Computed values

bare NiSi(010), in the setting Pnma, whose b is the shortest axis, surface Ni atom (bonded to 5 Si, and to F of the adsorbate; 0.3 Å above the adsorbate-free surface's top heavy atom) beside intact adsorbed TaF5, coverage 0.89 per nm² by RPBE ΔSCF on r2SCAN+rVV10 geometries (remark: its lab check passed, but had no case like this; the thin slab distorts; the surface is metastable, as it has a lower form; partly dissociated, with a bond stretched by over 18%; its calibration, in a metal, may not carry over; at best metastable, as a reacted form is lower) → Ni 2p3/2 core-level binding energy relative to E_F (calibrated against one experimental peak) 852.69 eV